When Ru4CoNiAl6 in Cmmm (+2% biaxial strain in the (001) plane) is calculated with LDA, the calculated band gap E_g is 0.00 eV.

We ran PBE on rhombohedral ZnAu₄ in No. 166 (+2.4% biaxial strain in the (0001) plane, other dimensions held) and found that its calculated band gap E_g is 0.00 eV.

When Pb4Se3Te in Imm2 is calculated with HSEsol, the calculated band gap E_g is 1.26 eV.

We ran LDA on TiNb2Mo5 in Cm (-2.4% biaxial strain in the (001) plane) and found that its calculated band gap E_g is 0.00 eV.

When orthorhombic AuRbSe in No. 63 is calculated with PBE0@PBE, the calculated band gap E_g is 3.32 eV.

We ran HSE06 on rhombohedral GaInPSb in No. 160 (on the lattice of InGaAsSb) and found that its calculated band gap E_g is 0.43 eV.

We ran mBJ on HfZr2SiO8 in I-4 (+4.5% shear strain between [001] and [100]) and found that its calculated band gap E_g is 5.10 eV.

We ran vdW-DF-cx on cubic MoNi in No. 221 and found that its calculated band gap E_g is 0.00 eV.